According to r²SCAN+rVV10, the reaction Si-O + H2O → Si-OH + H-O of one molecule with one Si-O bond in amorphous silicon oxycarbide with 9% C and no H (modelled as Si42C10O64) (at one 1.61 Å bond picked as typical, with the attacked Si bonded to 4 O, and the leaving O to 2 Si at an angle of 129° to the bond, with the molecule beside it, before it reacts) (remark: the glass is a bond-switching model) has a net atomic charge on the attacked Si (Bader) of 3.27 e, a Bader charge on the leaving O atom of -1.63 e, a Bader charge q of the O from the incoming molecule of -1.23 e and an AIM charge on the hydrogen atom being transferred of 0.62 e.

At the r²SCAN molecular dynamics level, one impact of a neutral 25 eV He atom on clean (100)-oriented tungsten surface (incidence ⊥ surface, top-layer W 1.36 Å off the incident axis, another W 1.23 Å off it at depth 1.5 Å, slab T = 0 K, depth from the top host atom (+ below, − above)) (remark: one trajectory, not a mean) shows a nearest-neighbor distance of the projectile at t = 67.2 fs of 3.57 Å.

According to r²SCAN+rVV10, a free-standing (101) film of 8 cation layers cut from polar orthorhombic (Pca21) HfO2 (polar axis c, with 1 × (O replaced by N on the positive face and H⁺ added on the negative face) per 36 Å² cell) (remark: not checked against measurements) has a mean cation–anion bond length in cation layer 7 (numbered from the positively polarized face) of 2.123 Å and a mean cation–anion bond length in cation layer 8 (numbered from the positively polarized face) of 2.065 Å.

At the DFT (r2SCAN) level, a nearest-neighbor V(O)–N(O) pair in monoclinic indium gallium zinc oxide in P2/m, No. 10 (Ga and Zn ordered in rows, charge +1, on the O site with 2 Ga at 1.88 to 2.15 Å and 2 Zn at 1.97 Å, atom: N with 2 Ga at 1.85 to 1.90 Å and 2 Zn at 2.00 to 2.01 Å, part of the defect) shows a ground-state Bader charge of N of -1.54 e.